First-principles data

Task: estimate the r2SCAN meta-GGA result for Ti_Ga with added H near the a-Al2O3/a-InGa3Zn2O8 interface (2.2 Å from interface 1 on the amorphous InGa3Zn2O8 side) (remark: one site in one model; not checked against measurements).
Answer: E_B, positive when bound, relative to interstitial H 5.5 Å deep in amorphous InGa3Zn2O8, E_F = E_VBM of amorphous InGa3Zn2O8 -0.32 eV, binding energy (positive if bound) relative to interstitial H 5.5 Å into the amorphous InGa3Zn2O8, Fermi level at mid-gap of amorphous InGa3Zn2O8 -0.32 eV and energy to release H to an interstitial site 5.5 Å into amorphous InGa3Zn2O8, Fermi level at the CBM of amorphous InGa3Zn2O8 -0.32 eV